Computed values

compound & symmetry & method & result \\
\hline
ScNbGa & P4/nmm & r²SCAN & interband ε2 (0.5 eV) 36; interband ε2 (0.75 eV) 29; interband ε2 (1 eV) 27; interband ε2 (1.25 eV) 39; interband ε2 (1.5 eV) 31; interband ε2 (2 eV) 19 \\
Al4 Au3 Ga1 Y2 & P$\bar{4}$m2 & r²SCAN & interband ε2 (0.5 eV) 69; interband ε2 (0.75 eV) 30; interband ε2 (1 eV) 24; interband ε2 (1.25 eV) 18; interband ε2 (1.5 eV) 14; interband ε2 (2 eV) 16 \\
Ce1 Hg4 Pb1 & P6/mmm & r²SCAN & mean Bader basin volume (Ce) 21.8 Å³; mean Bader basin volume (Hg) 26.1 Å³; mean Bader basin volume (Pb) 28.1 Å³ \\
Cl6 Cs1 Pa1 Tl1 & P$\bar{3}$1c & r2SCAN+rVV10 & electrons per atom (filled shells, Pa 5f) 1.8; band centre from the valence band top (filled shells, Pa 5f) -1.60 eV; electrons per atom (filled shells, Cl 3p) 5.4; band centre from the valence band top (filled shells, Cl 3p) -4.06 eV \\
CaAu3Sn3 & P21/m & r²SCAN & plasma frequency 3.58 eV; rms Fermi velocity 5.60 ×10⁵ m/s; resistivity times mean free path 23.1 ×10⁻¹⁶ Ω m²; lowest plasma frequency 2.90 eV; highest plasma frequency 4.03 eV; resistivity times mean free path along best axis 18.8 ×10⁻¹⁶ Ω m² \\
F2 Hg1 N2 & C2/m & r2SCAN+rVV10 & formation energy -0.94 eV per atom \\
Ba1 Ga5 Rh2 & Immm & r²SCAN & interband ε2 (0.5 eV) 60; interband ε2 (0.75 eV) 39; interband ε2 (1 eV) 33; interband ε2 (1.25 eV) 26; interband ε2 (1.5 eV) 24; interband ε2 (2 eV) 14 \\
Pt1 Sc2 Zn2 & Cmmm & r²SCAN & formation energy -0.69 eV per atom \\